Calculated properties

compound, space group, system, functional, remark, classical hole capture barrier at charge -3 from the configuration coordinate diagram [eV]
HfO2, Pca21, "vacancy of Hf, net spin 0 μB at charge -2 and 1 μB at charge -3, in a metastable form at charge -2", r²SCAN, "a lower electronic state was found; one charge is never the lowest (negative U); such barriers missed their lab check, and real ones can be far lower", 0.14